First-principles data

| compound | symmetry | case | theory | remark | result | experiment |
|---|---|---|---|---|---|---|
| Cu3PS4 | I-42m | - | GW (G0W0@PBEsol) | - | theoretical band gap 1.66 eV | - |
| Cd3 Mg1 S4 | R3m | - | r2SCAN meta-GGA | - | lowest optical phonon at the zone centre (negative if imaginary) 34.44 cm⁻¹ | - |
| Cu1 In2 Li1 Se4 | I$\bar{4}$2m | - | r2SCAN meta-GGA | - | energy of formation -0.80 eV/atom | - |
| Cd2 Na4 S2 Se1 Te1 | Cm | - | PBEsol+D3(BJ) | doubtful: it includes the strain energy of another functional's geometry | energy of formation -0.88 eV/atom | - |
| Cd4 Se2 Sn1 Te3 | Cm | on the lattice of SnGe4Se2Te3 | TASK | - | density of states within about 0.2 eV of the Fermi level 0.119 states/eV per atom | - |
| As1 Au1 C2 Mo4 | P$\bar{6}$m2 | - | HSE06 hybrid DFT | - | theoretical band gap 0.00 eV | - |
| LiInS2 | R-3m | - | CAM-B3LYP | - | theoretical smallest direct gap 5.640 eV | LiInS2 (Pna21): band gap = 3.6 eV |
| hafnium monosulfide (HfS) | P6$_{3}$mc | - | r2SCAN+rVV10 | - | energy of formation -1.22 eV/atom | - |
| Co3 S4 Ta1 | P$\bar{4}$3m | - | DFT (PBEsol) | not the ground state | Poisson's ratio (Hill average) 0.236; longitudinal speed of sound in a polycrystal 3.408 km/s; transverse speed of sound in a polycrystal 2.004 km/s; elastic Debye temperature 252.4 K | - |
| Al2 Mg1 O6 Ti1 | R3 | -2.4% uniaxial strain along [0001] | G0W0+BSE | - | binding energy of the lowest direct exciton 1.195 eV; energy of the lowest bright exciton 5.284 eV; refractive index at 589 nm with excitons 1.951 | - |
| Al1 Cu2 Ga1 O4 | Pnnm | - | r2SCAN meta-GGA | doubtful: two programs disagree under PBEsol | hole mass (harmonic mean over directions) 4.216 m_e | - |
| Fr4 S5 Se1 | Cm | - | LDA+SOC | doubtful: it includes the strain energy of another functional's geometry | energy of formation -0.86 eV/atom | - |
| Ni2 Si2 Zr1 | I4/mmm | - | DFT (PBEsol) | - | energy of formation -0.90 eV/atom | - |
| Ga2AsSb | P-4m2 | - | B1WC | - | theoretical smallest direct gap 0.731 eV | GaAs0.5Sb0.5 (alloy, F-43m): band gap = 0.81 eV |
| In1 Ir1 Sr1 Ti1 | F$\bar{4}$3m | - | r2SCAN meta-GGA | doubtful | hole mass (harmonic mean over directions) 0.591 m_e | - |
| Pb3 S4 Sn1 | R$\bar{3}$m | - | HSEsol+SOC | doubtful: the gap is so narrow that the bands may be crossed or inverted | theoretical smallest direct gap 0.085 eV | - |